Computed values

SrCaNI (P-3m1), -1.5% biaxial strain in the (0001) plane
functional: vdW-DF-cx
mean atomic volume: 23.7 Å³ per atom

V3Mo2 (R-3m), at 12 gigapascals
functional: AM05
mean atomic volume: 13.1 Å³ per atom

Ti4Co3Cu (Pmmm), [100], [010] shear strain component = +4.5%
functional: PET-OMat-S (machine-learned potential)
strain energy: 5.291 meV per atom
σ_shear: 2.799 GPa

SiGeO4 (I-4), 1 + 1 superlattice
functional: DFT-r2SCAN
mean atomic volume: 15.3 Å³ per atom